Calculated properties

[PET-OMat-S (machine-learned potential)] Rb4Au2HCl [P2/m]: formation energy from the elements = -0.68 eV per atom
[r2SCAN meta-GGA] LaCo2Ag intermetallic [P4/mmm, no. 123]: formation energy from the elements = 0.40 eV per atom
[rVV10] MgAl2Se4 [I422] (remark: doubtful: it includes the strain energy of another functional's geometry): formation energy from the elements = -0.83 eV per atom
[HSE06 hybrid DFT] LiScSSe [Cc, no. 9]: formation energy from the elements = -1.70 eV per atom
[DFT (PBEsol)] CaZrGeO5 [P-1, no. 2]: formation energy from the elements = -2.80 eV per atom
[DFT (PBEsol)] ScCu2Al3 intermetallic [P6/mmm, no. 191]: formation energy from the elements = -0.34 eV per atom
[HSE06 hybrid DFT] Ba2Au4ZnGaIn2 [C222]: formation energy from the elements = -0.53 eV per atom
[PET-OMat-S (machine-learned potential)] Mg2Pb5S4Se3 [R3m, no. 160]: formation energy from the elements = -0.74 eV per atom
[PET-OMAD-S (machine-learned potential)] TiIrRhCu intermetallic [F-43m, no. 216]: formation energy from the elements = -0.51 eV per atom
[r2SCAN+D3(BJ)-ATM] Zn2SnSiP4 [I-4, no. 82]: formation energy from the elements = -0.33 eV per atom
[DFT (PBEsol)] SnPtS2Se2 [C2, no. 5]: formation energy from the elements = -0.18 eV per atom
[DFT (PBEsol)] cadmium aluminum indium oxide CdAlInO4 [Imma, no. 74]: formation energy from the elements = -1.97 eV per atom